Calculated properties

S interstitial defect inside an unsupported 2H-WS$_{2}$ monolayer with 4% in-plane biaxial tensile strain; dielectric-dependent range-separated hybrid r2SCAN (remark: the same atoms are lower as another defect; such values missed their lab check); transition level above valence band (+1/0): 0.33 eV; transition level below conduction band (+1/0): 1.58 eV; transition level relative to the vacuum level (+1/0): -5.84 eV
ferroelectric LiTaO3 (R3c), Si on O's site; r2SCAN with HSE06 band edges (remark: an unsure finite-size correction; the host's gap is unsure); transition level above valence band (+6/+4): 3.91 eV; transition level below conduction band (+6/+4): 1.53 eV